DFT results

- Pt2 S2 Se4 Zr1 [P3m1]: OFR2 DOS within ~0.4 eV of EF 0.148 states/eV per atom
- WC-type MoN [P-6m2], Sc substituting for Mo, 25% Sc: HSE06 DOS within ~0.4 eV of EF 0.191 states/eV per atom
- Mg2RhAl3 [R-3m], Ir substituting for Rh, 25% Ir: PBEsol DOS within ~0.4 eV of EF 0.359 states/eV per atom
- intermetallic Ca₂Pt₄Ga₃Al [P-4m2]: HSE06 DOS within ~0.4 eV of EF 0.343 states/eV per atom
- intermetallic La₄PdAg₃ [P4/mmm], Pd-site Cd (Cd(Pd)), 1 in 4: PBEsol DOS within ~0.4 eV of EF 0.967 states/eV per atom
- Hf₆FeSe₂ (hafnium iron selenide) [P31m], Se-site P (P(Se)), 1 in 6: HSE06 DOS within ~0.4 eV of EF 0.404 states/eV per atom
- intermetallic PtAu₂Zn [I-4m2]: r²SCAN+SOC DOS within ~0.4 eV of EF 0.267 states/eV per atom
- C2 Hf3 Sb1 [P6₃/mmc]: optB88-vdW DOS within ~0.4 eV of EF 0.341 states/eV per atom
- intermetallic Hf₂PdAl₃ [P6₃/mmc], neutral Al-on-Hf antisite defect (Al(Hf)), 36-atom cell: r2SCAN DOS within ~0.4 eV of EF 0.637 states/eV per atom
- Ti₃CrCuTe₈ (titanium chromium copper telluride) [R3m]: vdW-DF-C09 DOS within ~0.4 eV of EF 0.498 states/eV per atom, spin polarization ratio near the Fermi energy 10.58 %, largest atomic spin magnetic moment 2.976 μB
- intermetallic SrCa₂Zn₂ [P4/mbm], Ca-site Cd (Cd(Ca)), 6.25% Cd: HISS DOS within ~0.4 eV of EF 0.581 states/eV per atom
- Zr₂Ti₂Cr₃N₇ (zirconium titanium chromium nitride) [R3m], N-site C (C(N)) (site 1 of 7), 14.3% C: r2SCAN DOS within ~0.4 eV of EF 0.303 states/eV per atom, spin polarization ratio near the Fermi energy -1.39 %, net spin magnetisation per cell 7.483 μB, largest atomic spin magnetic moment 2.557 μB
- monoclinic BaBiO₃ [C2/m]: PBEsol DOS within ~0.4 eV of EF 0.072 states/eV per atom
- Y₆In₂O (yttrium indium oxide) [Fm-3m], In-site Pb (Pb(In)), 1 in 8: PBEsol DOS within ~0.4 eV of EF 0.912 states/eV per atom
- TiAl3-type VPt₃, vanadium-site Ir (Ir(V)), 20% Ir: rev-vdW-DF2 DOS within ~0.4 eV of EF 0.950 states/eV per atom, spin polarization ratio near the Fermi energy 10.11 %, net spin magnetisation per cell 1.234 μB, largest atomic spin magnetic moment 0.352 μB
- Ti3SnC [C2/m], Ta substituting for Ti (site 2 of 2), 1 in 18: r²SCAN+SOC DOS within ~0.4 eV of EF 0.866 states/eV per atom